Computed values

Y$_2$Ni$_3$RhAs$_4$ (P$\bar{4}$m2, tetragonal) was studied in r2SCAN, where its C11 equals 187 GPa, its C12 equals 105 GPa, its C13 equals 113 GPa, its C33 equals 213 GPa, its C44 equals 55.1 GPa and its C66 equals 30.8 GPa. Within r2SCAN, Ba$_2$Au$_3$Al (Pmm2, orthorhombic) is found to have a C11 of 52.8 GPa, a C12 of 36.6 GPa, a C13 of 31.6 GPa, a C22 of 81.7 GPa, a C23 of 50.7 GPa and a C33 of 85.6 GPa.